Computed values

compound & symmetry & system & functional & remark & result \\
\hline
CaGa2Sb2 & R-3m & - & PET-MAD-S 1.6 (machine-learned potential) & - & ΔHf -0.6 eV atom⁻¹ \\
WSSe & P-6m2, No. 187 & - & PET-OMat-S+D3(BJ) (machine-learned potential) & - & volume per atom 19 Å³ per atom \\
Co3Pd3GeSi2 & P-6, No. 174 & - & MACE-MPA-0 (machine-learned potential) & - & frequency of the lowest Γ-point optical mode (negative values denote imaginary frequencies) 99.30 cm⁻¹ \\
NbZrHfN3 & Imm2, No. 44 & +1% uniaxial strain along [100] & PBEsol & - & near-Fermi-level density of states (DOS, window half-width ≈ 0.2 eV) 0.316 states/eV per atom; energy difference ΔE with respect to the unstrained lattice 1.225 meV atom⁻¹; uniaxial tensile stress (negative in compression) 3.735 GPa \\
ZnCdMgO3 & Imm2, No. 44 & +1.5% uniaxial strain along [100] & PBE0@PBE & - & calculated band gap 3.0 eV \\
NiCu & P-6m2 & - & LAK & doubtful: the k-mesh, or the interpolation on it, may be too coarse & near-Fermi-level density of states (DOS, window half-width ≈ 0.2 eV) 0.759 states/eV per atom; average vF 3.801 10⁵ m/s \\
ordered CdSe0.5Te0.5 & R3m, No. 160 & -1% biaxial strain in the (0001) plane & Stillinger-Weber (force field) & without LO-TO splitting & highest optical phonon frequency at Γ 245 cm⁻¹ \\
rock-salt CaTe & Fm-3m, No. 225 & - & HSEsol & - & calculated Eg^dir 3.433 eV \\
HfAg4S4 & I-42m, No. 121 & - & PET-OMAD-S (machine-learned potential) & - & frequency of the lowest Γ-point optical mode (negative values denote imaginary frequencies) 28.71 cm⁻¹ \\
VTaWC3 & P3m1 & - & SevenNet-l3i5 (machine-learned potential) & - & elastic stiffness coefficient c44 153.1 GPa \\
ordered Hg0.2Zn0.8Te & I-4m2, No. 119 & - & SevenNet-l3i5 (machine-learned potential) & - & B0 43 GPa \\
ordered Ba0.5Sr0.5F2 & P4/mmm, No. 123 & -1% biaxial strain in the (100) plane & PBEsol+SOC & - & calculated Eg^dir 6.494 eV \\
CuLi4F5 & I4/mmm, No. 139 & - & SevenNet-l3i5 (machine-learned potential) & - & frequency of the lowest Γ-point optical mode (negative values denote imaginary frequencies) -118.8 cm⁻¹ \\
PdPtFe3 & P4mm, No. 99 & - & PBE & - & calculated band gap 0.0 eV \\
Al2B2Sb3P & P-6m2, No. 187 & - & PBE+D3(BJ) & - & mass density 4.855 g/cm³; mean nearest-neighbour distance 2.451 angstrom; unit-cell parameter a 3.487 angstrom; c-axis length 15.33 angstrom; average Sb-site bond length (3 nearest neighbors) 2.597 angstrom \\
TaScBa2O6 & P4/mmm, No. 123 & - & PBEsol & - & ΔHf -3.2 eV atom⁻¹ \\
ordered Ga0.75Al0.25 & I4/mmm, No. 139 & at 8 GPa & PBE & - & ΔV/V0 -10.36 % \\
AlZr4N3 & P63/mmc, No. 194 & at 7.5 GPa & LDA & - & calculated band gap 0.0 eV \\
PtAgCuAl & Pmmm & - & PBEsol & - & unit-cell parameter a 3.601 angstrom; lattice parameter b 3.851 angstrom; c-axis length 4.090 angstrom; mass density 11.52 g/cm³; mean nearest-neighbour distance 2.636 angstrom \\
GeSi8C3 & Cm, No. 8 & - & rev-vdW-DF2 & - & ΔHf 0.4 eV atom⁻¹ \\
ordered TiSi0.75Ge0.25 & Cmmm, No. 65 & - & LDA & doubtful: it includes the strain energy of another functional's geometry & ΔE vs. Fmmm order -6.153 meV atom⁻¹ \\
BiTaF8 & Cmmm & - & RPBE & doubtful: it includes the strain energy of another functional's geometry & ΔHf -2.6 eV atom⁻¹ \\
ordered InP0.5As0.5 & P-4m2, No. 115 & - & PBE+D4 & doubtful: the gap is so narrow that the bands may be crossed or inverted & calculated Eg^dir 0.101 eV \\
ordered Sn0.2Si0.8C & P3m1, No. 156 & +1.5% biaxial strain in the (0001) plane & GW (G0W0 from PBE) & - & calculated band gap 1.7 eV \\